Calculations on the 6-cation-layer rutile (P42/mnm) TiO2(100) slab in vacuum (2×2 cell, with 3 H2O taken up on each face per 54 Å² cell) with PBEsol on r²SCAN+rVV10 geometries (remark: not checked against measurements; these methods wrongly put other TiO2 phases below rutile) yield a total energy referenced to the bulk P42/mnm rutile phase and isolated H2O molecules (T = 0 K) of -37.9 meV per cation.